[r2SCAN+rVV10] bare NiAl(110) surface, surface Ni atom (bonded to 6 Al and 4 Ni, and to O of the adsorbate; 0.2 Å below the adsorbate-free surface's top heavy atom; one of 2 alike) beside reacted H2O2 (split into 2 × OH (on Al and Ni)), adsorption density 1.08 nm⁻² (remark: other products may be lower): shortest bond length Ni-Al = 2.37 Å, longest bond length Ni-Al = 2.67 Å, shortest bond length Ni-Ni = 2.67 Å, longest bond length Ni-Ni = 2.91 Å, bond length Ni-O (to the adsorbate) = 2.12 Å